Computed values

Within hybrid DFT (HSE06), NiAg2GeSe4 in I-4 (spins alternating (110) planes) (remark: doubtful) is found to have a computed band-gap energy of 1.01 eV. Within HSE06+D3, C6H2Ga2Cl2O4 in P-1 is found to have a unit cell dimension a of 4.819 Å, a unit-cell parameter b of 6.120 Å, a lattice parameter c of 7.644 Å, a density of 2.705 g/cc, an average nearest-neighbor distance of 1.437 Å and a min. Cl–1NN distance of 2.123 Å.